First-principles data

## M-diniobium pentoxide
r2SCAN meta-GGA results
distance between the nearest niobium and oxygen atoms: 1.77 Å

## Cd2GeCl6 [P-31m]
r2SCAN+rVV10 results
distance between the nearest cadmium and chlorine atoms: 2.64 Å
distance between the nearest germanium and chlorine atoms: 2.68 Å

## beta-MoO3 [P21/c]
r2SCAN meta-GGA results
distance between the nearest molybdenum and oxygen atoms: 1.73 Å

## AgV2(P2O7)2 [P-1]
r2SCAN meta-GGA results
distance between the nearest phosphorus and oxygen atoms: 1.50 Å
distance between the nearest vanadium and oxygen atoms: 1.89 Å
distance between the nearest silver and oxygen atoms: 2.32 Å

## Bi₂NiCoO₆ [P2₁/c, no. 14]
r2SCAN meta-GGA results
distance between the nearest cobalt and oxygen atoms: 1.90 Å
distance between the nearest nickel and oxygen atoms: 2.03 Å
distance between the nearest bismuth and oxygen atoms: 2.27 Å

## Y₂MoCrSi₂C [Cm, no. 8]
r2SCAN meta-GGA results
distance between the nearest chromium and carbon atoms: 1.89 Å
distance between the nearest molybdenum and carbon atoms: 2.02 Å
distance between the nearest chromium and silicon atoms: 2.45 Å
distance between the nearest molybdenum and silicon atoms: 2.49 Å
distance between the nearest yttrium and carbon atoms: 2.57 Å

## Cd(SH)Br [P6₃mc, no. 186]
r2SCAN+rVV10 results
distance between the nearest hydrogen and sulfur atoms: 1.35 Å
distance between the nearest cadmium and sulfur atoms: 2.60 Å
distance between the nearest cadmium and bromine atoms: 2.91 Å

## MgZr₅N₆ [C2/m, no. 12]
r2SCAN meta-GGA results
distance between the nearest magnesium and nitrogen atoms: 2.23 Å
distance between the nearest zirconium and nitrogen atoms: 2.26 Å

## SrTiO₃ (strontium titanium trioxide) [P2₁/m, no. 11]
r2SCAN meta-GGA results
distance between the nearest titanium and oxygen atoms: 1.75 Å
distance between the nearest strontium and oxygen atoms: 2.45 Å

## Cu₃AsSe₄ [I4̄2m, no. 121]
r2SCAN meta-GGA results
distance between the nearest copper and selenium atoms: 2.38 Å
distance between the nearest arsenic and selenium atoms: 2.45 Å

## CuGa₆Sb₇Te₈Cl₂₄ [P1̄, no. 2]
r2SCAN+rVV10 results
distance between the nearest gallium and chlorine atoms: 2.15 Å
distance between the nearest copper and chlorine atoms: 2.16 Å
distance between the nearest antimony and tellurium atoms: 2.87 Å

## Y2Ir2O7 [Fd-3m]
r2SCAN meta-GGA results
distance between the nearest iridium and oxygen atoms: 2.00 Å
distance between the nearest yttrium and oxygen atoms: 2.20 Å

## SiAs₂ (silicon diarsenide) [C2/m, no. 12]
r2SCAN+rVV10 results
distance between the nearest silicon and arsenic atoms: 2.38 Å

## Zn₂Ge₂AsP₃ [C2, no. 5]
r2SCAN meta-GGA results
distance between the nearest germanium and phosphorus atoms: 2.34 Å
distance between the nearest zinc and phosphorus atoms: 2.35 Å
distance between the nearest germanium and arsenic atoms: 2.42 Å

## Mn₂FeWO₆ [P1, no. 1]
r2SCAN+U results
distance between the nearest tungsten and oxygen atoms: 1.87 Å
distance between the nearest iron and oxygen atoms: 1.99 Å
distance between the nearest manganese and oxygen atoms: 2.06 Å

## Lu₆Ge₄O₁₇ [P2/c, no. 13]
r2SCAN meta-GGA results
distance between the nearest germanium and oxygen atoms: 1.74 Å
distance between the nearest lutetium and oxygen atoms: 2.16 Å

## CaAg9In2 [R-3m]
r2SCAN meta-GGA results
shortest Ag–Ag bond length: 2.75 Å
distance between the nearest silver and indium atoms: 3.18 Å
distance between the nearest calcium and silver atoms: 3.22 Å

## AuO [C2/m, no. 12]
r2SCAN+rVV10 results
distance between the nearest gold and oxygen atoms: 2.02 Å

## Ba2NiOsO6 [Fm-3m]
r2SCAN meta-GGA results
distance between the nearest osmium and oxygen atoms: 1.93 Å
distance between the nearest nickel and oxygen atoms: 2.08 Å
distance between the nearest barium and oxygen atoms: 2.84 Å

## KTaOBr₄ [C2, no. 5]
r2SCAN+rVV10 results
distance between the nearest tantalum and oxygen atoms: 1.83 Å
distance between the nearest tantalum and bromine atoms: 2.54 Å
distance between the nearest potassium and bromine atoms: 3.29 Å

## Ca₃Al₂P₄ [C2/c, no. 15]
r2SCAN meta-GGA results
distance between the nearest aluminum and phosphorus atoms: 2.35 Å
distance between the nearest calcium and phosphorus atoms: 2.84 Å

## TlPbI₂Cl [Cmcm, no. 63]
r2SCAN+rVV10 results
distance between the nearest lead and chlorine atoms: 2.91 Å
distance between the nearest thallium and chlorine atoms: 3.20 Å
distance between the nearest lead and iodine atoms: 3.21 Å

## PtSbS [P2₁3, no. 198]
r2SCAN meta-GGA results
distance between the nearest antimony and sulfur atoms: 2.52 Å
distance between the nearest platinum and sulfur atoms: 2.58 Å

## Lu₂WO₆ [P2/c, no. 13]
r2SCAN meta-GGA results
distance between the nearest tungsten and oxygen atoms: 1.84 Å
distance between the nearest lutetium and oxygen atoms: 2.19 Å